Calculated properties

When Pt3Ge4 (space group R-3m) is calculated with r²SCAN, the platinum 5d density of states at the Fermi energy per eV per platinum atom is 0.20, the germanium 4s density of states at the Fermi energy per eV per germanium atom is 0.057 and the germanium 4p density of states at the Fermi energy per eV per germanium atom is 0.26. When Ba2Pd3CuGa4 (space group P-4m2) is calculated with r²SCAN, the barium 5d density of states at the Fermi energy per eV per barium atom is 0.51, the palladium 4d density of states at the Fermi energy per eV per palladium atom is 0.21, the copper 3d density of states at the Fermi energy per eV per copper atom is 0.10, the gallium 4s density of states at the Fermi energy per eV per gallium atom is 0.058 and the gallium 4p density of states at the Fermi energy per eV per gallium atom is 0.65.